First-principles data

According to DFT-r2SCAN, Ag3Sn (space group Cmcm, No. 63) (remark: metallic, and in good metals electrons carry most of the heat) has a Pugh's ductility index (B/G) of 3.34, a longitudinal wave speed c_L of 3.58 km/s, a transverse sound velocity of 1.65 km/s, an average elastic wave velocity v_m of 1.86 km/s, a T_Debye of 208 K and an amorphous limit of the lattice thermal conductivity of 0.54 W/mK.

According to r2SCAN+rVV10, NH4Zn(NH3)PO4 (space group P21/c, No. 14) has a Pugh's ductility index (B/G) of 2.02, a longitudinal wave speed c_L of 4.85 km/s, a transverse sound velocity of 2.65 km/s, an average elastic wave velocity v_m of 2.96 km/s, a T_Debye of 430 K and an amorphous limit of the lattice thermal conductivity of 1.4 W/mK.

According to DFT-r2SCAN, Mg2CrRh5B2 (space group P4/mbm, No. 127) (remark: metallic, and in good metals electrons carry most of the heat) has a Pugh's ductility index (B/G) of 2.03, a longitudinal wave speed c_L of 6.09 km/s, a transverse sound velocity of 3.32 km/s, an average elastic wave velocity v_m of 3.70 km/s, a T_Debye of 471 K and an amorphous limit of the lattice thermal conductivity of 1.3 W/mK.

At the r2SCAN+rVV10 level, Sn2TeSe3 (space group Pm, No. 6) shows a Pugh's ductility index (B/G) of 1.71, a longitudinal wave speed c_L of 3.02 km/s, a transverse sound velocity of 1.73 km/s, an average elastic wave velocity v_m of 1.92 km/s, a T_Debye of 189 K and an amorphous limit of the lattice thermal conductivity of 0.39 W/mK.

At the DFT-r2SCAN level, ErAsSe (space group Pnma) (remark: metallic, and in good metals electrons carry most of the heat) shows a Pugh's ductility index (B/G) of 1.50, a longitudinal wave speed c_L of 4.39 km/s, a transverse sound velocity of 2.61 km/s, an average elastic wave velocity v_m of 2.88 km/s, a T_Debye of 308 K and an amorphous limit of the lattice thermal conductivity of 0.69 W/mK.

According to DFT-r2SCAN, La3Pd2Au4 (space group C2/m, No. 12) (remark: metallic, and in good metals electrons carry most of the heat) has a Pugh's ductility index (B/G) of 5.74, a longitudinal wave speed c_L of 2.93 km/s, a transverse sound velocity of 1.10 km/s, an average elastic wave velocity v_m of 1.25 km/s, a T_Debye of 129 K and an amorphous limit of the lattice thermal conductivity of 0.34 W/mK.

According to r2SCAN+rVV10, CaSn4Te5 (space group I4/mmm, No. 139) has a Pugh's ductility index (B/G) of 1.60, a longitudinal wave speed c_L of 3.72 km/s, a transverse sound velocity of 2.17 km/s, an average elastic wave velocity v_m of 2.41 km/s, a T_Debye of 226 K and an amorphous limit of the lattice thermal conductivity of 0.45 W/mK.

At the r2SCAN+U level, Sr2VF6 (space group P21/c) shows a Pugh's ductility index (B/G) of 1.94, a longitudinal wave speed c_L of 4.07 km/s, a transverse sound velocity of 2.25 km/s, an average elastic wave velocity v_m of 2.50 km/s, a T_Debye of 302 K and an amorphous limit of the lattice thermal conductivity of 0.78 W/mK.

According to DFT-r2SCAN, Rb3BaBi(P2O7)2 (space group P21, No. 4) has a Pugh's ductility index (B/G) of 2.10, a longitudinal wave speed c_L of 3.78 km/s, a transverse sound velocity of 2.04 km/s, an average elastic wave velocity v_m of 2.28 km/s, a T_Debye of 265 K and an amorphous limit of the lattice thermal conductivity of 0.67 W/mK.

At the DFT-r2SCAN level, KLuS2 (space group R-3m) shows a Pugh's ductility index (B/G) of 1.49, a longitudinal wave speed c_L of 4.49 km/s, a transverse sound velocity of 2.67 km/s, an average elastic wave velocity v_m of 2.96 km/s, a T_Debye of 303 K and an amorphous limit of the lattice thermal conductivity of 0.65 W/mK.

According to DFT-r2SCAN, Sc8Co2Ag (space group Imm2, No. 44) (remark: metallic, and in good metals electrons carry most of the heat) has a Pugh's ductility index (B/G) of 2.06, a longitudinal wave speed c_L of 5.13 km/s, a transverse sound velocity of 2.78 km/s, an average elastic wave velocity v_m of 3.11 km/s, a T_Debye of 339 K and an amorphous limit of the lattice thermal conductivity of 0.80 W/mK.

According to r2SCAN+rVV10, Li2SrSiTe4 (space group I-42m, No. 121) has a Pugh's ductility index (B/G) of 1.95, a longitudinal wave speed c_L of 3.38 km/s, a transverse sound velocity of 1.87 km/s, an average elastic wave velocity v_m of 2.08 km/s, a T_Debye of 200 K and an amorphous limit of the lattice thermal conductivity of 0.41 W/mK.